Calculated properties

We ran r²SCAN on Ti5AuIn4 (P4/mmm) and found that its average Ti Bader charge is 0.97 e, its average Au Bader charge is -1.42 e and its average In Bader charge is -0.86 e.